{"compound": "In₃Al₃P₄As₂", "space_group": "P3m1, No. 156", "method": "MS0", "volume [Å³/atom]": 24.0}